bare C54-phase TiSi2(001), tricarbonyl(trimethylenemethane)ruthenium adsorbed on a full inhibitor layer of acetic acid (bound by AcOH → C2H3O2* + H*; 3.2 per nm²), lateral cell area: 1.57 nm² | transition-state theory on optB88-vdW//r2SCAN+rVV10 (remark: not checked against measurements; the slab has a lower form; with estimated vibrations) | decadic logarithm of the molecular desorption rate constant in s⁻¹ at 150 °C: 10.2 | decadic logarithm of the molecular desorption rate constant in s⁻¹ at 250 °C: 11.9 | decadic logarithm of the molecular desorption rate constant in s⁻¹ at 350 °C: 13.1